First-principles data

Compound, Symmetry, Case, Method, Remark, Result
ZnGaInO4, P2/m, "native O interstitial paired with a native O interstitial, with its cations ordered, net spin 0 μB at charge +2 and 1 μB at charge +1, in a metastable form at charge +2", DD-r²SCAN, a lower electronic state was found; one charge is never the lowest (negative U); the pair isn't bound at some charges; one vibration describes it poorly; from an extrapolated curve; such values missed their lab check, "Huang Rhys factor (charge +1, from the geometry of charge +2) 110"
alpha-quartz SiO2, P3221, "P on Si's site next to P on Si's site, net spin 1 μB at charge +1 and 0 μB at charge 0", HSE06, one charge is never the lowest (negative U); one vibration describes it poorly; such values missed their lab check, "Huang Rhys factor (charge +1, from the geometry of charge 0) 54; effective phonon energy (charge +1, along the +1/0 configuration coordinate) 33 meV; Huang Rhys factor (charge 0, from the geometry of charge +1) 78; effective phonon energy (charge 0, along the +1/0 configuration coordinate) 28 meV; emission width at 0 K (electron capture at charge +1) 0.77 eV; emission width at 0 K (hole capture at charge 0) 0.63 eV"
C, Fd-3m, "substitutional Al dopant paired with a H interstitial, net spin 0 μB at charge 0 and 1 μB at charge -1", HISS, the pair isn't bound at some charges; one vibration describes it poorly; such values missed their lab check, "Huang Rhys factor (charge 0, from the geometry of charge -1) 14; effective phonon energy (charge 0, along the 0/-1 configuration coordinate) 141 meV; effective phonon energy (charge -1, along the 0/-1 configuration coordinate) 110 meV; emission width at 0 K (hole capture at charge -1) 0.21 eV"
α-Al2O3, -, "substitutional Si on the Al site paired with a H interstitial, net spin 0 μB at charge +2 and 1 μB at charge +1", DD-r²SCAN, it has rearranged away from the named sites; one charge is never the lowest (negative U); the pair isn't bound at some charges; one vibration describes it poorly; such values missed their lab check, "Huang Rhys factor (charge +2, from the geometry of charge +1) 28; effective phonon energy (charge +2, along the +2/+1 configuration coordinate) 180 meV; effective phonon energy (charge +1, along the +2/+1 configuration coordinate) 75 meV"
cubic Sc2O3, -, "substitutional N on the O site, net spin 0 μB at charge +1 and 1 μB at charge 0", DD-r²SCAN, a lower electronic state was found; one vibration describes it poorly; such values missed their lab check, "Huang Rhys factor (charge +1, from the geometry of charge 0) 29; effective phonon energy (charge +1, along the +1/0 configuration coordinate) 78 meV; Huang Rhys factor (charge 0, from the geometry of charge +1) 84; effective phonon energy (charge 0, along the +1/0 configuration coordinate) 48 meV"
beta-Si3N4, P63/m, "B on Si's site next to a vacancy of N, on the N site with 3 Si neighbours at a mean 1.73 Å, net spin 1 μB at charge -1 and 0 μB at charge -2", HISS, one charge is never the lowest (negative U); the pair isn't bound at some charges; one vibration describes it poorly; such values missed their lab check, "Huang Rhys factor (charge -1, from the geometry of charge -2) 46; effective phonon energy (charge -1, along the -1/-2 configuration coordinate) 45 meV; Huang Rhys factor (charge -2, from the geometry of charge -1) 34; effective phonon energy (charge -2, along the -1/-2 configuration coordinate) 53 meV; emission width at 0 K (hole capture at charge -2) 0.59 eV"
ordered Hf0.5Zr0.5O2, Pc, "oxygen–zirconium divacancy, on the O site with 2 Hf + 1 Zr neighbours at a mean 2.11 Å, net spin 0 μB at charge +2 and 1 μB at charge +1, in a metastable form at charge +2", HSE06, a lower electronic state was found; one charge would lose its carrier to a band; one vibration describes it poorly; such values missed their lab check, "Huang Rhys factor (charge +2, from the geometry of charge +1) 48; effective phonon energy (charge +2, along the +2/+1 configuration coordinate) 18 meV; Huang Rhys factor (charge +1, from the geometry of charge +2) 50; effective phonon energy (charge +1, along the +2/+1 configuration coordinate) 32 meV; emission width at 0 K (electron capture at charge +2) 0.43 eV"
zinc-blende GaAs, F-43m, "interstitial Rh, net spin 1 μB at charge 0 and 0 μB at charge -1", DD-r²SCAN, one vibration describes it poorly; such values missed their lab check, "Huang Rhys factor (charge 0, from the geometry of charge -1) 37; effective phonon energy (charge 0, along the 0/-1 configuration coordinate) 8 meV; Huang Rhys factor (charge -1, from the geometry of charge 0) 51; effective phonon energy (charge -1, along the 0/-1 configuration coordinate) 9 meV"
cubic CdTe, -, "vacancy on the Cd sublattice, net spin 0 μB at charge 0 and 1 μB at charge -1", HSE06, one charge is never the lowest (negative U); one vibration describes it poorly; from an extrapolated curve; such values missed their lab check, "Huang Rhys factor (charge 0, from the geometry of charge -1) 61; Huang Rhys factor (charge -1, from the geometry of charge 0) 100"
bixbyite In2O3, Ia-3, "Te on O's site, net spin 0 μB at charge +6 and 1 μB at charge +5, in a metastable form at charge +6", HSE06, it has rearranged away from the named sites; a lower state was found; one charge is never the lowest (negative U); an unsure charge correction; one vibration describes it poorly; such values missed their lab check, "Huang Rhys factor (charge +6, from the geometry of charge +5) 51; effective phonon energy (charge +6, along the +6/+5 configuration coordinate) 30 meV; effective phonon energy (charge +5, along the +6/+5 configuration coordinate) 25 meV"
hexagonal GaN, -, "substitutional F on the N site paired with substitutional Sc on the Ga site, net spin 0 μB at charge +2 and 1 μB at charge +1", HSE06, one charge is never the lowest (negative U); one vibration describes it poorly; such values missed their lab check, "Huang Rhys factor (charge +2, from the geometry of charge +1) 47; effective phonon energy (charge +2, along the +2/+1 configuration coordinate) 29 meV; effective phonon energy (charge +1, along the +2/+1 configuration coordinate) 30 meV; emission width at 0 K (hole capture at charge +1) 0.49 eV"